According to SevenNet-l3i5 (machine-learned potential), Nb<sub>2</sub>CoPtGe<sub>2</sub> in Pmc2<sub>1</sub> has a formation energy of -0.5 eV per atom. According to HSE06, indium(I) selenide (In<sub>2</sub>Se) in C2/m (remark: doubtful: it includes the strain energy of another functional's geometry) has a formation energy of -0.3 eV per atom. According to PBEsol, PdCu<sub>4</sub>Zn<sub>5</sub> in P4/mmm has a formation energy of -0.2 eV per atom. At the r²SCAN+D3(BJ) level, YPdAs<sub>2</sub> in P4/nmm shows a formation energy of -1.0 eV per atom. According to r2SCAN, Co<sub>5</sub>NiGa<sub>6</sub> in Cmmm (remark: doubtful: it includes the strain energy of another functional's geometry) has a formation energy of -0.2 eV per atom. At the r2SCAN level, Au<sub>4</sub>Ag in C2/m shows a formation energy of 0.0 eV per atom. According to PBEsol, Hf<sub>3</sub>Ir<sub>5</sub> in Pbam has a formation energy of -0.8 eV per atom. According to PET-OMat-S (machine-learned potential), Hf3Ni2Zn9 in Immm has a formation energy of -0.2 eV per atom.